Computed values

We ran scalar-relativistic ωB97M-V on a neutral H atom interacting with a neutral Rh atom in vacuum (lowest state found, E(AB) − E(A) − E(B)) (remark: not checked against measurements) and found that its pair potential V(r) at r = 0.25 Å is 591.2 eV, its pair potential V(r) at r = 0.3 Å is 406.5 eV, its pair potential V(r) at r = 0.35 Å is 286.6 eV, its pair potential V(r) at r = 0.4 Å is 204.2 eV, its pair potential V(r) at r = 0.45 Å is 146.5 eV and its pair potential V(r) at r = 0.5 Å is 106.0 eV.